Computed values

Formula & Method & Remark & Defect formation energy [eV] \\
\hline
threefold vacancy beside Ti in HfO2 at Δμ(O) = −3 eV & HSE & Fermi level 2 eV below the conduction edge & 2.65 \\